First-principles data

PBEsol ΔSCF on r2SCAN+rVV10 geometries predicts that a surface W atom (bonded to 10 W, and to C of the adsorbate; level with the adsorbate-free surface's top heavy atom) beside reacted COS (split into CO (on W) and S (on W)) on uncovered (110) face of tungsten (adsorption density 0.88 nm⁻²) (remark: its lab check passed, but had no case like this; other products may be lower) has a core-level W 4f7/2 binding energy (from the Fermi level, calibrated to one measured line) of 31.20 eV and a core-level W 4f7/2 binding-energy shift (relative to the substrate's own line) of -0.19 eV.